Computed values

- rutile tin dioxide (#136), Al atom occupying a Sn lattice site (AlSn), charge +1, spin 1, about C1 symmetry, nucleus: Sn with 6 O at 2.03 to 2.23 Å, 2.23 Å from the atom with the most spin: DD-PBE0 on HSE06 geometries (remark: the isotropic part lacks core polarization) isotropic ¹¹⁹Sn hyperfine coupling a 50.5 MHz, axial ¹¹⁹Sn hyperfine coupling b (A∥ = a + 2b) 2.82 MHz